Computed values

Crystal; Symmetry; System; Functional; Remark; Result
amorphous InZnO_x (In/Zn = 1/2); -; O atom (neighbours Zn at 1.97 Å (which has 4 O), Zn at 2.03 Å (4 O), In at 2.05 Å (4 O), Zn at 2.05 Å (4 O)), melt-quench model no. 5, without defects, 1 eV smearing, energy calibration from the experimental ZnO peak position; LAK with a full core hole on r2SCAN geometries; "not checked against measurements; a learned potential made the glass"; "σ_peak (O K-edge absorption, 1st of 3 peaks) 0.96 Mb; O K-edge XAS intensity at the top of peak 2 of 3 (as a cross section) 0.78 Mb; O K-edge absorption cross section at the 3rd of 3 peaks 0.65 Mb"
alpha-quartz SiO2; P3_221; carbon-on-oxygen substitution complexed with the lithium interstitial, charge 0, spin 1/2, about C1 symmetry, nucleus: O with 2 Si at 1.61 to 1.62 Å, 2.81 Å from the atom with the most spin; HSE; -; "smallest-magnitude principal value of the ¹⁷O hyperfine tensor -5.97 MHz; ¹⁷O HFC principal value A_ii (second largest in magnitude) -6.03 MHz; principal component of A(¹⁷O) with the largest absolute value -17.5 MHz; core-polarization contribution to the ¹⁷O isotropic hyperfine coupling constant 2.81 MHz"
Ru(acac)2(CO)2 adsorbed on Ru(10-11); -; acac: acetylacetonate; detailed balance with unit sticking on optB88-vdW//rev-vdW-DF2; the same calculation in rev-vdW-DF2 missed its lab check on binding energies; "log10 of the rate constant for desorption in s⁻¹ at 200 °C -25.0; log10 of the rate constant for desorption in s⁻¹ at 300 °C -16.7; log10 of the rate constant for desorption in s⁻¹ at 400 °C -10.9"
6L WS2 with AbA-BcB-CaC-AbA-CaC-AbA stacking; -; atomic planes listed from the bottom, A/B/C for anions and a/b/c for cations; rev-vdW-DF2 with spin-orbit coupling; not checked against measurements; "contribution of layer 6 from the bottom to the valence band maximum 6 %; conduction band minimum at 0.53 of the way along Γ–K relative to the top vacuum level -4.486 eV; fraction of the CBM state localized on layer 1 from the bottom 30 %; fraction of the CBM state localized on layer 2 from the bottom 36 %; fraction of the CBM state localized on layer 3 from the bottom 21 %; fraction of the CBM state localized on layer 4 from the bottom 8 %"
the seventh intermediate in the aqueous oxidation of the Ge-Si bond of Ge(OH)3-SiH3 (a cluster model of SiGe) by peracetic acid with HF; -; "3 further explicit waters, etchant at 1 mol/L, its parts already together, multistep oxidation; at this point: with the bond broken and nothing in its place"; B3LYP-D4/C-PCM; -; germanium–silicon separation along the bond to the leaving group 4.081 Å
amorphous MgAl2O4; -; reaction Mg-O + HF → Mg-F + H-O of one molecule with one Mg-O bond, at one 1.96 Å bond picked for a low transition state, with the attacked Mg bonded to 5 O, and the leaving O to 2 Al and 1 Mg at angles of 109° and 133° to the bond; transition-state theory on r2SCAN+rVV10; "not checked against measurements; a learned potential made the glass; other bonds change too; the search is unsure in glasses with a metal; includes the molecule's move from another atom, where it may react more easily; rough, as the saddle's unstable mode wasn't resolved; the attacked bond doesn't fully break; no tunnelling or back reaction"; "log10 of the rate constant in s⁻¹ from the pre-reaction complex at 400 °C 11.1; log10 of the rate constant in s⁻¹ from the pre-reaction complex at 900 °C 11.8"
first-order saddle point on the gas-phase ligand-exchange pathway from Si(CH3)3(OCH3) + Al(CH3)3 to Si(CH3)4 + Al(CH3O)(CH3)2; -; singlet pathway; ωB97X-D3(BJ); -; "interatomic distance R(Al-O) of the incipient bond 1.81 Å; Mayer bond order of the incipient Al···O bond 0.64"
cyclo[CH(CH3)CH2N(CH3)2SiHO]* ring-opening to SiHOCH(CH2N(CH3)2)(CH3)* over Ni(111); -; -; harmonic transition-state theory on r2SCAN+rVV10//rev-vdW-DF2; "the same calculation in rev-vdW-DF2 missed its lab check on barriers; only an estimate, as no saddle converged"; "decadic logarithm of the forward rate coefficient in s⁻¹ at 200 °C 8.9; decadic logarithm of the forward rate coefficient in s⁻¹ at 300 °C 9.6; decadic logarithm of the forward rate coefficient in s⁻¹ at 400 °C 10.1; lg(k_rev/s⁻¹) at 300 °C 11.3"
zinc-blende GaAs; F-43m; gold-on-gallium substitution, charge -2, atom: As with 3 Ga at 2.41 Å and 1 Au at 2.48 Å, 2.5 Å from the defect; r²SCAN; -; "As Bader charge q (ground state) -0.48 e; Bader charge difference Δq of As (defective minus pristine crystal) 0.19 e"
Rh(EtCp)(CO)2 adsorbed on Rh(111) precovered with 10.2 H per nm²; -; supercell area of 1.57 nm²; r2SCAN+rVV10//rev-vdW-DF2; "the same calculation in rev-vdW-DF2 missed its lab check on clean surfaces; the slab's lower magnetic state isn't used"; adsorption energy (negative values indicate binding) -3.63 eV
pristine Co(0001); -; ordered monolayer of the phosphonic acid C10H6F17O3P (R-PO(OH)2 → RPO3H* + ½ H2, R = 1H,1H,2H,2H-perfluorodecyl), molecular coverage 3.17 nm⁻², 1 per periodic cell; BEEF-vdW on rev-vdW-DF2 geometries; not checked against measurements; "reaction energy per molecule relative to the uncoated surface and gas-phase molecules (negative = favorable) -2.03 eV; work function of the unfunctionalized surface 5.14 eV"
the gas-phase ion-pair formation e⁻ + Se(NHMe)(NEtMe) → Se(NEtMe)⁻ + NHMe⁺ (rearranged) + e⁻; -; -; PBE0-D3(BJ)//ωB97X-D3(BJ); not checked against measurements; thermodynamic threshold energy at 0 K 6.66 eV
cubic InP; F-43m; phosphorus interstitial, q = 0, point group Cs; r²SCAN; -; "P–P bond length at the defect (64-site supercell, single k-point) 2.135 Å; total spin magnetic moment 1 μ_B"
luzonite Ga3AlAs4; P-43m; scandium-on-aluminum substitution, ordered phase of the alloy, optimal growth conditions for incorporation, chemical potentials of -3.19 eV (Sc) and -1.25 eV (Al) relative to their elemental references; r2SCAN with HSE06 band edges; not checked against measurements; "formation energy at the VBM for charge state 0 1.64 eV; formation energy at the VBM for charge state -1 3.66 eV; defect formation energy with E_F halfway between the VBM and CBM 1.64 eV"
Al–O bond cleavage in Al(OH)2(H2O)-OAl(OH)2(H2O) (Al2O3 cluster model) by HO2⁻ in aqueous solution with the anion's O–O bond left intact; -; 3 additional explicit water molecules, 1 M etchant, pathway in which the metal first binds the incoming group; r2SCAN-D4/SMD//B3LYP-D4; "this method missed its lab check; the change with temperature is unreliable; the metal has fewer neighbors than in many solids, so may react far more easily than its film; the metal may hold too few waters; ωB97M-V's barriers on metals are below measured ones; forms with a further bridge, which can be much lower, were left out"; log10 of the pseudo-first-order Eyring rate constant per bond in s⁻¹ at 80 °C and 1 mol/L etchant 7.1
isolated NH3 molecule on free-standing 1L h-BN with an 16-atom pyrene-type pore whose 10 rim atoms are each bonded to one H; -; two-sided asymmetry of the relaxed defect, with one side defined as upper; RPBE-D3(0) on r2SCAN+rVV10 geometries; "r2SCAN+rVV10 missed its lab check on the few such cases measured; partly strain, at r2SCAN+rVV10's lattice constant"; barrier to pass through the sheet from its deepest physisorption well 0.048 eV
amorphous InGaO_x (In/Ga = 1/5); -; "O atom (neighbours Ga at 1.82 Å (which has 4 O), Ga at 1.86 Å (5 O), Ga at 2.10 Å (5 O); 2.21 Å from the defect) at an O vacancy (charge +2; the missing O was bonded to 3 Ga; nearest metals Ga at 2.0 Å, Ga at 2.0 Å, Ga at 2.3 Å, Ga at 2.8 Å and Ga at 3.0 Å), 1 eV broadening applied, energy calibrant: measured ZnO peak"; r2SCAN with a full core hole; "such values missed their lab check; a learned potential made the glass"; "onset energy of the oxygen K-edge NEXAFS spectrum at the 0.25 Mb level 531.86 eV; E_centroid (O K-edge XAS, 528–548 eV) 539.13 eV; O K-edge NEXAFS peak position (1st of 3) 534.6 eV; O K-edge XAS peak position (peak 2 of 3) 538.8 eV; O K-edge photoabsorption peak location (no. 3 of 3) 545.3 eV"
the gas-phase protolysis W(NH2)3Cl3 + NH3 → W(NH2)4Cl2 + HCl; -; -; ωB97X-D3(BJ); -; "ΔS_TS (298 K, 1 bar, singlet, step 2 of 2, vs. separated reactants) -132.2 J/(mol K); zero-point correction to the barrier measured from the separated reactants for step 2 of 2 on the singlet pathway -4.0 kJ mol⁻¹"
MoN; Pnma; interstitial Cl, another low site, Cl takes a site of N and pushes that atom out, Cl next to 6 Mo and 8 N, host N displaced off the lattice sites, 0.10 Å from the nearest ideal N site; r2SCAN+rVV10 on rescaled r2SCAN geometries; "not checked against measurements; the small cell strains the interstitial, raising its energy"; energy above the r2SCAN ground-state configuration (Cl coordinated by 6 Mo and 7 N, host N displaced from its lattice position, ZPE not included) 0.19 eV
(CH3)3CNH2 adsorbed on (110)-oriented molybdenum after prior adsorption of 2.3 C₅H₅ groups per nm²; -; supercell area of 1.75 nm²; rev-vdW-DF2; -; "shortest adsorbate-to-substrate N–Mo bond distance 2.34 Å; longest carbon-carbon bond length in the adsorbate 1.54 Å; intramolecular C–N bond length of the adsorbed species 1.50 Å"
β-Si3N4(0001) with 6.0 NH2 and 6.0 NH per nm²; -; reaction N-H* + Si(OMe)4 → N-Si(OMe)3* + MeOH (first ligand exchange), 1.50 nm² cell; transition-state theory on r2SCAN+rVV10; "this method missed its lab check on barriers; a higher saddle may lie on the way"; "log10(k/s⁻¹) from the adsorbed state at 100 °C -0.7; log10(k/s⁻¹) from the adsorbed state at 200 °C 2.1; log10(k/s⁻¹) from the adsorbed state at 300 °C 3.9; log10(k/s⁻¹) from the adsorbed state at 400 °C 5.1"
wurtzite AlN; P63mc; Ge on Al's site next to a vacancy of N, charge -1, spin 1/2, about Cs symmetry, nucleus: Ge with 3 N at 1.98 to 2.01 Å, part of the defect, 2.86 Å from the atom with the most spin; PBEsol on HSE06 geometries; "this charge is never the stable one; the isotropic part lacks core polarization"; "isotropic ⁷³Ge hyperfine constant 27.3 MHz; uniaxial part (A∥ − A_iso)/2 of the Ge-73 hyperfine tensor -3.03 MHz"
InAlP2 (P-4m2) with Si on 1.56% of the P sites (3.4×10²⁰ cm⁻³); -; ordered alloy, periodic array of neutral dopants, at the undoped r2SCAN lattice; r²SCAN; not checked against measurements; "mean Δa/a_0 (free cell) 0.064 %; strain along the c axis if the cell were allowed to relax 0.224 %; stress-free strain perpendicular to c -0.016 %; doping-induced linear strain coefficient β (ε = βN) 1.89 Å3; calculated strain-only band gap change ΔE_g on doping -0.005 eV"
(Mg, W) co-doped monoclinic Hf0.5Zr0.5O2 (P21/c) with 3.12% Mg and 3.12% W on the cation sites; -; fully relaxed, single Hf15Zr15MgWO64 SQS; r2SCAN+rVV10; not checked against measurements; E − E_Pca2_1 -36.6 meV per formula unit